Simulation summary

When TiNiZn₂ (Fm3̄m) is calculated with PBE, the calculated E_g is 0.0 eV.

When HfSnO₄ (Cm) is calculated with r2SCAN, the length of lattice vector a is 13.02 Å, the lattice parameter b is 3.968 Å, the unit-cell edge length c is 6.940 Å, the volumetric mass density is 6.991 g/cc, the average nearest-neighbour interatomic distance is 1.989 Å and the conventional unit cell angle β is 106.8 deg.